Task: estimate the ωB97M-V/C-PCM//B3LYP-D4 result for the aqueous cleavage of the Si-N bond of Si(OH)3-N(SiH3)2 (a cluster model of silicon nitride) by water (helped by HF) (3 further explicit waters, etchant at 1 mol/L, associative path) (remark: this method missed its lab check; in ωB97M-V/SMD it lies below a neighboring minimum, so is no barrier from that side).
Answer: free-energy change from the separated reactants to the second transition state (Si–N bond scission accompanied by hydrogen transfer) at 25 °C 49.0 kJ mol⁻¹

Q: What does LC-ωPBE-D3(BJ)/SMD//B3LYP-D4 give for the Br2-induced oxidation in water of the In–P linkage in an InCl2(H2O)–PH2 cluster representing InP (1 M etchant, +3 explicit H2O, multi-step oxidation) (remark: this method missed its lab check; the vibrations don't confirm a saddle; includes the metal's uptake of water; the metal may hold too few waters)?
A: The G(TS2) − G(separated reactants) for the In–P bond-breaking step at 25 °C is -155.2 kJ mol⁻¹.

Q: What does PBE0-D3(BJ)/SMD//B3LYP-D4 give for Zr-N bond breaking by aqueous HCl etchant on surface-oxidized Zr nitride (surface cluster model Zr(OH)3-NHZr(OH)3) (reactants plus 3 explicit H2O, preformed etchant complex conc. 1 M, incoming group attaches to the metal first) (remark: this method missed its lab check; no saddle was found, so a constrained structure stands in for it; includes the metal's uptake of water; the metal may hold too few waters; forms with a further bridge, which can be much lower, were left out)?
A: The G(TS2) − G(separated reactants) for the Zr–N bond-breaking step at 25 °C is -102.9 kJ mol⁻¹.

Q: What does r2SCAN-D4/SMD//B3LYP-D4 give for the aqueous cleavage of the Si-O bond of SiH2(SiH3)-OH (a cluster model of silicon) by HF with H3O⁺ (3 additional explicit water molecules, 1 M preassociated etchant, associative pathway) (remark: this method missed its lab check; no saddle was found, so a constrained structure stands in for it)?
A: The G(TS2) − G(separated reactants) for the Si–O bond-breaking step at 25 °C is 21.8 kJ mol⁻¹.

Task: estimate the r2SCAN-D4/SMD//B3LYP-D4 result for aqueous-phase scission of the silicon–germanium bond in SiH2(GeH3)-GeH3 (a molecular model for SiGe) by H3PO4 (3 more waters included explicitly, 1 mol dm⁻³ etchant, proceeds directly with no adduct) (remark: this method missed its lab check; in ωB97M-V/SMD it lies below a neighboring minimum, so is no barrier from that side).
Answer: TS2 free energy referenced to the free reactants (H-transfer step, T = 25 °C) 91.8 kJ mol⁻¹

Q: What does ωB97M-V/C-PCM//B3LYP-D4 give for the aqueous cleavage of the Si-O bond of Si(OH)2-O in the ring Si(OH)2O(SiH2O) (a cluster model of strained SiO2) by HF (3 further explicit waters, etchant at 1 mol/L, associative path) (remark: this method missed its lab check; in ωB97M-V/SMD it lies below a neighboring minimum, so is no barrier from that side)?
A: The free-energy change from the separated reactants to the second transition state (Si–O bond scission accompanied by hydrogen transfer) at 25 °C is -24.7 kJ mol⁻¹.

Task: estimate the ωB97M-V/C-PCM//B3LYP-D4 result for the aqueous cleavage of the Si-Si bond of Si(OH)-Si at a corner of a ten-atom cage cut from silicon and capped with H, as on a (111) face (a cluster model of silicon) by F⁻ (1 M etchant, 3 more waters treated explicitly, associative channel) (remark: this method missed its lab check; no saddle was found, so a constrained structure stands in for it).
Answer: ΔG_TS2 (Si-Si breaking, T = 25 °C, relative to the free reactants) 46.1 kJ mol⁻¹

Q: What does ωB97M-V/C-PCM//B3LYP-D4 give for the water-induced splitting of the Si–N linkage of Si(NH2)(OH)2-N(SiH3)2 (a molecular model of silicon nitride) in aqueous media (associative pathway in pure water, 3 extra explicit H2O) (remark: this method missed its lab check; in ωB97M-V/SMD it lies below a neighboring minimum, so is no barrier from that side)?
A: The TS2 free energy referenced to the free reactants (H-transfer step, T = 25 °C) is 57.7 kJ mol⁻¹ and the ΔG(TS3, Si–N cleavage + H transfer) vs. separated reactants at 25 °C is 56.1 kJ mol⁻¹.